Simulation summary

Crystal; Space group; Functional; Remark; Pugh's ratio B/G; vl [km/s]; Speed of sound (transverse waves) [km/s]; Average sound velocity [km/s]; TD [K]; Minimum lattice thermal conductivity [W/m·K]
LaFe2B6; Immm; r²SCAN; metallic, and in good metals electrons carry most of the heat; 1.12; 8.29; 5.29; 5.82; 820; 2.4
monoclinic Cu₂ZrS₃ (copper zirconium sulfide); C2/m, #12; r²SCAN; -; 2.44; 4.35; 2.24; 2.51; 281; 0.69
hexagonal MgNi₆Ge₆ (magnesium nickel germanide); P6/mmm, #191; r²SCAN; metallic, and in good metals electrons carry most of the heat; 2.55; 5.40; 2.74; 3.07; 387; 1.1
monoclinic P₂Se₂O₉; Cc, #9; r²SCAN; -; 1.44; 5.54; 3.33; 3.68; 479; 1.3
tetragonal MgAl₂Se₄ (magnesium aluminum selenide); P-42m, #111; r2SCAN+rVV10; -; 2.05; 4.48; 2.43; 2.71; 277; 0.61
monoclinic MgMnGe₂O₆; C2/c, #15; r2SCAN+U; -; 1.96; 6.64; 3.66; 4.08; 539; 1.5
monoclinic Ba₂Rh₂Sb (barium rhodium antimonide); C2/c, #15; r2SCAN+rVV10; metallic, and in good metals electrons carry most of the heat; 2.76; 3.50; 1.73; 1.94; 195; 0.44
rhombohedral bismuth indate; R3c, #161; r²SCAN; -; 2.80; 3.91; 1.92; 2.16; 264; 0.73